formula  space group  method  remark  enthalpy of formation [eV/atom]
LaAgTe2  P-421m  DFT-HSE06  -  -1.21
HgBi2F8  C2/m  DFT-r2SCAN  -  -2.29
TaNb5N6  R32  DFT (LDA)  doubtful: it includes the strain energy of another functional's geometry  -1.57
YZrCu2Ga2  P-6m2  DFT-HSE06  -  -0.54
Zn2GeTe4  I-4  vdW-DF3-opt2  -  -0.22
V2Ag3Au5  Amm2  AM05  doubtful: it includes the strain energy of another functional's geometry  0.09
In4Al2N3Sb3  P3m1  MACE-MPA-0 (machine-learned potential)  -  0.12
RbAgSe  P63/mmc  DFT-PBEsol  -  -0.66